Relaxed structures from a DFT study of the etch step *W + *OH + HCl(g) → *W-Cl + H2O(g) (HCl turning OH into H2O; once the site has reacted with 1 HCl) on bare monoclinic WO3(001)

They can include metastable forms and reference structures, such as a clean host or a free molecule. Learned potentials proposed many of the starting structures, and made any amorphous part.

A slab (Cl2H2O96W32), relaxed in r2SCAN+rVV10 with the first 64 atoms held:
132
Lattice="10.4162 0 0 -0.0416 10.4161 0 0 0 30" pbc="T T F"
O 4.424 1.112 6
O 9.318 1.441 6.007
O 9.612 6.32 6
O 4.089 6.649 6.007
W 4.149 1.048 7.661
W 9.277 1.123 7.662
O 8.126 4.812 7.746
O 2.88 4.854 7.699
W 4.048 6.331 7.662
W 9.336 6.256 7.661
O 2.897 10.02 7.746
O 8.067 10.062 7.699
O 2.665 2.281 7.782
O 5.561 5.127 7.781
O 7.852 7.489 7.782
O 0.332 10.335 7.781
O 7.856 2.3 8.171
O 0.109 2.528 8.24
O 5.28 2.561 8.194
O 0.368 5.108 8.168
O 2.628 7.508 8.171
O 5.297 7.737 8.24
O 0.051 7.769 8.194
O 5.555 10.316 8.168
W 1.564 3.659 8.407
W 6.673 3.763 8.408
W 6.751 8.867 8.407
W 1.444 8.971 8.408
O 9.296 0.739 9.964
O 3.805 1.02 9.976
O 4.067 5.947 9.964
O 8.992 6.228 9.976
O 1.916 3.687 10.095
O 6.723 4.072 10.104
O 7.103 8.895 10.095
O 1.494 9.28 10.104
W 4.215 0.994 11.665
W 9.344 1.102 11.664
O 0.459 2.131 11.727
O 5.624 2.179 11.666
O 8.207 2.538 11.728
O 0.05 4.708 11.725
W 9.402 6.202 11.665
W 4.115 6.31 11.664
O 5.646 7.339 11.727
O 0.395 7.387 11.666
O 2.979 7.746 11.728
O 5.237 9.916 11.725
O 3.039 2.491 12.233
O 5.211 4.751 12.222
O 2.626 5.152 12.223
O 8.226 7.699 12.233
O -0.018 9.959 12.222
O 7.813 10.36 12.223
W 1.601 3.622 12.293
W 6.707 3.693 12.293
O 7.883 5.107 12.284
W 6.788 8.83 12.293
W 1.478 8.902 12.293
O 2.654 10.315 12.284
O 4.554 1.029 13.857
O 9.432 1.367 13.868
O 9.741 6.237 13.857
O 4.203 6.575 13.868
O 6.731 3.245 13.974
O 1.196 3.6 13.987
O 1.508 8.458 13.979
O 6.381 8.805 13.983
W 4.137 0.995 15.546
W 9.309 6.193 15.543
O 8.256 9.921 15.541
W 9.463 0.92 15.554
O 2.712 2.139 15.581
O 3.06 4.733 15.566
O 8.317 4.658 15.573
O 5.741 5.088 15.622
W 4.246 6.135 15.568
O 7.892 7.339 15.586
O 3.087 9.882 15.602
O 0.516 10.298 15.6
O 7.958 2.071 16.113
O 5.285 2.503 16.127
O 0.471 5.13 16.126
O 2.724 7.305 16.113
O 0.054 7.706 16.11
W 1.576 8.715 16.14
O 5.673 10.351 16.103
O 0.124 2.448 16.167
W 6.819 3.503 16.166
W 1.528 3.634 16.152
O 5.312 7.669 16.171
W 6.72 8.85 16.167
O 9.464 0.524 17.745
O 3.841 0.933 17.713
O 8.962 6.142 17.701
O 1.961 3.569 17.838
O 4.241 5.815 17.778
O 7.143 8.839 17.849
O 6.92 3.904 17.853
O 1.618 9.115 17.856
W 4.229 1.017 19.395
W 9.37 6.196 19.379
W 9.555 0.83 19.453
O 0.577 1.993 19.508
O 5.723 2.057 19.482
W 4.363 6.041 19.521
O 0.446 7.238 19.479
O 3.086 7.609 19.454
O 8.392 2.349 19.576
O 0.107 4.66 19.567
O 5.729 7.276 19.566
O 5.3 9.921 19.732
O 2.748 5.009 19.947
W 1.745 8.713 19.944
O 3.156 2.372 20.022
W 1.589 3.593 20.034
O 5.411 4.614 19.959
O 8.31 7.571 20.011
O 0.142 9.79 19.999
W 6.991 3.472 20.118
O 2.78 10.221 20.061
O 7.984 10.249 20.054
O 8.076 4.99 20.171
W 6.791 8.809 20.16
O 1.254 3.439 21.716
O 1.798 8.216 21.687
O 6.884 3.091 21.758
O 6.577 8.702 21.827
Cl 4.134 6.515 21.986
H 2.547 7.592 21.988
H 0.21 2.312 22.137
Cl 9.719 1.321 22.236

A slab (Cl2H2O96W32), relaxed in r2SCAN+rVV10 with the first 64 atoms held:
132
Lattice="10.4162 0 0 -0.0416 10.4161 0 0 0 30" pbc="T T F"
O 4.424 1.112 6
O 9.318 1.441 6.007
O 9.612 6.32 6
O 4.089 6.649 6.007
W 4.149 1.048 7.661
W 9.277 1.123 7.662
O 8.126 4.812 7.746
O 2.88 4.854 7.699
W 4.048 6.331 7.662
W 9.336 6.256 7.661
O 2.897 10.02 7.746
O 8.067 10.062 7.699
O 2.665 2.281 7.782
O 5.561 5.127 7.781
O 7.852 7.489 7.782
O 0.332 10.335 7.781
O 7.856 2.3 8.171
O 0.109 2.528 8.24
O 5.28 2.561 8.194
O 0.368 5.108 8.168
O 2.628 7.508 8.171
O 5.297 7.737 8.24
O 0.051 7.769 8.194
O 5.555 10.316 8.168
W 1.564 3.659 8.407
W 6.673 3.763 8.408
W 6.751 8.867 8.407
W 1.444 8.971 8.408
O 9.296 0.739 9.964
O 3.805 1.02 9.976
O 4.067 5.947 9.964
O 8.992 6.228 9.976
O 1.916 3.687 10.095
O 6.723 4.072 10.104
O 7.103 8.895 10.095
O 1.494 9.28 10.104
W 4.215 0.994 11.665
W 9.344 1.102 11.664
O 0.459 2.131 11.727
O 5.624 2.179 11.666
O 8.207 2.538 11.728
O 0.05 4.708 11.725
W 9.402 6.202 11.665
W 4.115 6.31 11.664
O 5.646 7.339 11.727
O 0.395 7.387 11.666
O 2.979 7.746 11.728
O 5.237 9.916 11.725
O 3.039 2.491 12.233
O 5.211 4.751 12.222
O 2.626 5.152 12.223
O 8.226 7.699 12.233
O -0.018 9.959 12.222
O 7.813 10.36 12.223
W 1.601 3.622 12.293
W 6.707 3.693 12.293
O 7.883 5.107 12.284
W 6.788 8.83 12.293
W 1.478 8.902 12.293
O 2.654 10.315 12.284
O 4.554 1.029 13.857
O 9.432 1.367 13.868
O 9.741 6.237 13.857
O 4.203 6.575 13.868
O 6.742 3.247 13.974
O 1.198 3.605 13.985
O 1.522 8.458 13.979
O 6.383 8.811 13.985
W 9.477 0.916 15.545
W 9.317 6.201 15.544
O 8.265 9.916 15.537
W 4.145 1.013 15.556
O 2.715 2.145 15.584
O 3.063 4.735 15.585
O 8.328 4.656 15.588
O 5.75 5.089 15.622
W 4.257 6.13 15.568
O 7.889 7.33 15.575
O 3.099 9.894 15.64
O 0.53 10.299 15.571
O 7.962 2.057 16.116
O 0.116 2.452 16.146
O 5.295 2.513 16.111
O 0.472 5.139 16.131
O 2.728 7.31 16.121
O 0.054 7.712 16.092
W 1.585 8.717 16.135
O 5.684 10.353 16.119
W 6.842 3.501 16.172
W 1.524 3.637 16.163
O 5.316 7.675 16.162
W 6.724 8.852 16.154
O 9.525 0.516 17.714
O 8.97 6.165 17.719
O 3.873 1.018 17.751
O 1.911 3.551 17.849
O 4.263 5.824 17.768
O 7.182 8.805 17.834
O 6.936 3.884 17.863
O 1.573 9.114 17.853
W 9.538 0.792 19.42
W 4.235 1.046 19.449
W 9.36 6.212 19.402
O 3.098 7.624 19.448
O 5.752 2.065 19.53
W 4.332 5.99 19.52
O 0.434 7.279 19.486
O 5.329 9.889 19.52
O 5.743 7.246 19.571
O 0.519 2.005 19.689
O 8.417 2.342 19.664
O 0.092 4.703 19.656
O 2.737 5.032 19.892
W 1.754 8.706 19.928
O 3.135 2.411 20.022
O 5.4 4.594 19.958
O 2.761 10.226 19.979
O 7.979 10.26 20
W 1.561 3.59 20.131
O 8.041 5.02 20.15
O 8.307 7.595 20.064
W 6.745 8.786 20.06
O 0.133 9.838 20.073
W 7.003 3.467 20.151
O 1.832 8.248 21.683
O 6.41 8.865 21.739
O 6.907 3.152 21.805
O 1.375 3.588 21.809
Cl 4.15 6.522 21.977
H 2.569 7.62 21.992
Cl 4.633 0.748 22.225
H 5.391 10.095 22.167

A slab (Cl2H2O96W32), relaxed in r2SCAN+rVV10 with the first 64 atoms held:
132
Lattice="10.4162 0 0 -0.0416 10.4161 0 0 0 30" pbc="T T F"
O 4.424 1.112 6
O 9.318 1.441 6.007
O 9.612 6.32 6
O 4.089 6.649 6.007
W 4.149 1.048 7.661
W 9.277 1.123 7.662
O 8.126 4.812 7.746
O 2.88 4.854 7.699
W 4.048 6.331 7.662
W 9.336 6.256 7.661
O 2.897 10.02 7.746
O 8.067 10.062 7.699
O 2.665 2.281 7.782
O 5.561 5.127 7.781
O 7.852 7.489 7.782
O 0.332 10.335 7.781
O 7.856 2.3 8.171
O 0.109 2.528 8.24
O 5.28 2.561 8.194
O 0.368 5.108 8.168
O 2.628 7.508 8.171
O 5.297 7.737 8.24
O 0.051 7.769 8.194
O 5.555 10.316 8.168
W 1.564 3.659 8.407
W 6.673 3.763 8.408
W 6.751 8.867 8.407
W 1.444 8.971 8.408
O 9.296 0.739 9.964
O 3.805 1.02 9.976
O 4.067 5.947 9.964
O 8.992 6.228 9.976
O 1.916 3.687 10.095
O 6.723 4.072 10.104
O 7.103 8.895 10.095
O 1.494 9.28 10.104
W 4.215 0.994 11.665
W 9.344 1.102 11.664
O 0.459 2.131 11.727
O 5.624 2.179 11.666
O 8.207 2.538 11.728
O 0.05 4.708 11.725
W 9.402 6.202 11.665
W 4.115 6.31 11.664
O 5.646 7.339 11.727
O 0.395 7.387 11.666
O 2.979 7.746 11.728
O 5.237 9.916 11.725
O 3.039 2.491 12.233
O 5.211 4.751 12.222
O 2.626 5.152 12.223
O 8.226 7.699 12.233
O -0.018 9.959 12.222
O 7.813 10.36 12.223
W 1.601 3.622 12.293
W 6.707 3.693 12.293
O 7.883 5.107 12.284
W 6.788 8.83 12.293
W 1.478 8.902 12.293
O 2.654 10.315 12.284
O 4.554 1.029 13.857
O 9.432 1.367 13.868
O 9.741 6.237 13.857
O 4.203 6.575 13.868
O 6.744 3.246 13.974
O 1.197 3.606 13.987
O 1.52 8.458 13.979
O 6.388 8.808 13.985
W 9.477 0.917 15.545
W 4.143 1.008 15.546
O 8.264 9.917 15.544
O 2.707 2.136 15.567
O 3.067 4.733 15.587
O 8.329 4.662 15.608
O 5.752 5.09 15.616
W 4.259 6.134 15.568
W 9.323 6.202 15.554
O 7.901 7.338 15.604
O 3.099 9.886 15.618
O 0.528 10.299 15.577
O 7.958 2.059 16.113
O 0.113 2.452 16.149
O 5.283 2.511 16.104
O 0.481 5.132 16.137
O 2.733 7.31 16.126
O 0.066 7.713 16.101
W 1.592 8.721 16.141
O 5.677 10.358 16.108
W 6.833 3.498 16.165
W 1.529 3.63 16.152
O 5.319 7.676 16.16
W 6.724 8.859 16.17
O 9.512 0.507 17.72
O 3.841 0.982 17.726
O 9.016 6.183 17.748
O 1.942 3.511 17.837
O 4.284 5.84 17.764
O 6.904 3.859 17.859
O 7.137 8.856 17.857
O 1.607 9.14 17.856
W 9.55 0.797 19.423
W 4.193 1.022 19.416
W 9.377 6.212 19.445
O 0.121 4.654 19.51
W 4.369 6.028 19.514
O 0.475 7.281 19.472
O 3.113 7.64 19.454
O 5.705 2.056 19.554
O 8.401 2.322 19.641
O 5.738 7.28 19.592
O 0.531 1.987 19.672
O 5.293 9.935 19.722
O 2.746 5.031 19.85
W 1.746 8.692 19.939
O 5.401 4.608 19.959
O 8.309 7.61 20.011
O 2.762 10.245 20.042
O 3.132 2.391 20.072
W 6.984 3.451 20.131
W 1.579 3.616 20.056
O 8.027 4.987 20.062
O 0.131 9.823 20.071
O 7.99 10.27 20.074
W 6.772 8.815 20.162
O 1.272 3.726 21.743
O 1.841 8.244 21.688
O 6.916 3.16 21.793
O 6.554 8.72 21.829
Cl 4.106 6.474 21.982
H 2.575 7.601 21.993
H 0.311 4.972 22.171
Cl 9.917 6.036 22.229

A slab (Cl2O95W32), relaxed in r2SCAN+rVV10 with the first 64 atoms held:
129
Lattice="10.4162 0 0 -0.0416 10.4161 0 0 0 30" pbc="T T F"
O 4.424 1.112 6
O 9.318 1.441 6.007
O 9.612 6.32 6
O 4.089 6.649 6.007
W 4.149 1.048 7.661
W 9.277 1.123 7.662
O 8.126 4.812 7.746
O 2.88 4.854 7.699
W 4.048 6.331 7.662
W 9.336 6.256 7.661
O 2.897 10.02 7.746
O 8.067 10.062 7.699
O 2.665 2.281 7.782
O 5.561 5.127 7.781
O 7.852 7.489 7.782
O 0.332 10.335 7.781
O 7.856 2.3 8.171
O 0.109 2.528 8.24
O 5.28 2.561 8.194
O 0.368 5.108 8.168
O 2.628 7.508 8.171
O 5.297 7.737 8.24
O 0.051 7.769 8.194
O 5.555 10.316 8.168
W 1.564 3.659 8.407
W 6.673 3.763 8.408
W 6.751 8.867 8.407
W 1.444 8.971 8.408
O 9.296 0.739 9.964
O 3.805 1.02 9.976
O 4.067 5.947 9.964
O 8.992 6.228 9.976
O 1.916 3.687 10.095
O 6.723 4.072 10.104
O 7.103 8.895 10.095
O 1.494 9.28 10.104
W 4.215 0.994 11.665
W 9.344 1.102 11.664
O 0.459 2.131 11.727
O 5.624 2.179 11.666
O 8.207 2.538 11.728
O 0.05 4.708 11.725
W 9.402 6.202 11.665
W 4.115 6.31 11.664
O 5.646 7.339 11.727
O 0.395 7.387 11.666
O 2.979 7.746 11.728
O 5.237 9.916 11.725
O 3.039 2.491 12.233
O 5.211 4.751 12.222
O 2.626 5.152 12.223
O 8.226 7.699 12.233
O -0.018 9.959 12.222
O 7.813 10.36 12.223
W 1.601 3.622 12.293
W 6.707 3.693 12.293
O 7.883 5.107 12.284
W 6.788 8.83 12.293
W 1.478 8.902 12.293
O 2.654 10.315 12.284
O 4.554 1.029 13.857
O 9.432 1.367 13.868
O 9.741 6.237 13.857
O 4.203 6.575 13.868
O 6.727 3.241 13.973
O 1.203 3.595 13.984
O 1.499 8.468 13.986
O 6.393 8.801 13.986
W 4.146 0.98 15.549
O 3.076 4.713 15.537
W 4.249 6.124 15.545
W 9.326 6.17 15.546
W 9.466 0.936 15.581
O 2.72 2.125 15.606
O 8.324 4.655 15.562
O 5.753 5.092 15.574
O 7.909 7.332 15.612
O 3.093 9.869 15.596
O 8.259 9.933 15.59
O 0.519 10.303 15.642
O 7.958 2.102 16.12
O 5.282 2.498 16.138
O 0.499 5.143 16.106
O 2.713 7.286 16.08
O 0.058 7.715 16.127
O 5.298 7.663 16.141
W 1.579 8.706 16.129
O 5.678 10.34 16.103
O 0.139 2.468 16.165
W 6.803 3.515 16.164
W 1.552 3.634 16.169
W 6.723 8.828 16.164
O 3.845 0.898 17.726
O 4.231 5.78 17.705
O 9.02 6.074 17.71
O 9.453 0.672 17.781
O 1.998 3.62 17.848
O 6.855 3.989 17.836
O 7.073 8.752 17.858
O 1.687 9.063 17.871
W 4.221 1.043 19.407
W 4.153 6.153 19.395
W 9.377 6.194 19.397
W 9.322 1.071 19.514
O 7.873 2.164 19.464
O 0.185 2.449 19.49
O 5.297 2.492 19.508
O 2.699 7.27 19.541
O 0.076 7.647 19.495
O 0.427 5.069 19.671
O 5.292 7.597 19.652
O 5.568 10.276 19.719
W 1.585 8.877 19.909
O 8.205 9.933 19.921
O 0.448 10.23 19.876
O 7.957 7.258 20.045
O 3.071 9.895 20.043
O 2.783 2.048 20.089
W 6.806 3.669 20.139
O 8.328 4.735 20.124
O 3.076 4.769 20.11
O 5.609 5.096 20.087
W 1.585 3.57 20.15
W 6.789 8.776 20.158
O 6.723 3.229 21.764
O 1.262 3.556 21.801
O 6.565 8.807 21.829
Cl 9.446 1.23 21.897
Cl 1.416 8.358 22.101

A slab (Cl2O95W32), relaxed in r2SCAN+rVV10 with the first 64 atoms held:
129
Lattice="10.4162 0 0 -0.0416 10.4161 0 0 0 30" pbc="T T F"
O 4.424 1.112 6
O 9.318 1.441 6.007
O 9.612 6.32 6
O 4.089 6.649 6.007
W 4.149 1.048 7.661
W 9.277 1.123 7.662
O 8.126 4.812 7.746
O 2.88 4.854 7.699
W 4.048 6.331 7.662
W 9.336 6.256 7.661
O 2.897 10.02 7.746
O 8.067 10.062 7.699
O 2.665 2.281 7.782
O 5.561 5.127 7.781
O 7.852 7.489 7.782
O 0.332 10.335 7.781
O 7.856 2.3 8.171
O 0.109 2.528 8.24
O 5.28 2.561 8.194
O 0.368 5.108 8.168
O 2.628 7.508 8.171
O 5.297 7.737 8.24
O 0.051 7.769 8.194
O 5.555 10.316 8.168
W 1.564 3.659 8.407
W 6.673 3.763 8.408
W 6.751 8.867 8.407
W 1.444 8.971 8.408
O 9.296 0.739 9.964
O 3.805 1.02 9.976
O 4.067 5.947 9.964
O 8.992 6.228 9.976
O 1.916 3.687 10.095
O 6.723 4.072 10.104
O 7.103 8.895 10.095
O 1.494 9.28 10.104
W 4.215 0.994 11.665
W 9.344 1.102 11.664
O 0.459 2.131 11.727
O 5.624 2.179 11.666
O 8.207 2.538 11.728
O 0.05 4.708 11.725
W 9.402 6.202 11.665
W 4.115 6.31 11.664
O 5.646 7.339 11.727
O 0.395 7.387 11.666
O 2.979 7.746 11.728
O 5.237 9.916 11.725
O 3.039 2.491 12.233
O 5.211 4.751 12.222
O 2.626 5.152 12.223
O 8.226 7.699 12.233
O -0.018 9.959 12.222
O 7.813 10.36 12.223
W 1.601 3.622 12.293
W 6.707 3.693 12.293
O 7.883 5.107 12.284
W 6.788 8.83 12.293
W 1.478 8.902 12.293
O 2.654 10.315 12.284
O 4.554 1.029 13.857
O 9.432 1.367 13.868
O 9.741 6.237 13.857
O 4.203 6.575 13.868
O 6.738 3.224 13.966
O 1.201 3.589 13.98
O 1.52 8.383 13.972
O 6.397 8.798 13.98
W 9.492 0.918 15.548
O 3.133 9.842 15.525
O 8.3 9.898 15.53
O 0.559 10.309 15.486
W 4.159 0.982 15.55
O 2.71 2.098 15.571
O 8.35 4.614 15.583
O 3.107 4.709 15.569
O 5.796 5.082 15.585
W 4.303 6.105 15.584
W 9.323 6.144 15.586
O 7.915 7.307 15.644
W 1.596 8.688 15.93
O 7.948 2.026 16.106
O 0.117 2.452 16.141
O 5.268 2.508 16.117
W 1.56 3.613 16.145
O 0.531 5.133 16.094
O 2.713 7.304 16.097
O 0.081 7.742 16.082
O 5.331 7.684 16.141
O 5.703 10.364 16.064
W 6.829 3.462 16.158
W 6.749 8.853 16.156
O 9.551 0.509 17.712
O 3.842 0.857 17.729
O 4.279 5.885 17.718
O 9.16 6.124 17.738
O 1.643 9.357 17.703
O 1.984 3.485 17.811
O 6.908 3.84 17.839
O 7.139 8.915 17.835
O 0.543 7.353 19.269
O 3.122 7.687 19.318
W 9.575 0.793 19.429
W 4.151 0.911 19.44
W 1.687 8.726 19.398
O 0.156 4.618 19.498
W 4.394 6.035 19.517
W 9.343 6.095 19.532
O 5.774 7.28 19.52
O 5.698 2.001 19.56
O 8.413 2.326 19.624
O 0.54 1.98 19.693
O 2.779 5.019 19.803
O 8.327 7.636 19.835
O 5.324 9.912 19.761
O 5.412 4.594 19.909
O 3.166 2.346 20.035
O 7.979 4.968 19.996
W 6.923 3.35 20.105
W 1.623 3.606 20.091
W 6.834 8.778 20.145
O 0.173 9.811 20.054
O 2.754 10.175 20.103
O 8.02 10.283 20.086
O 6.887 3.129 21.775
O 1.413 3.657 21.762
Cl 10.05 6.362 21.786
Cl 4.074 6.611 21.801
O 6.651 8.606 21.808
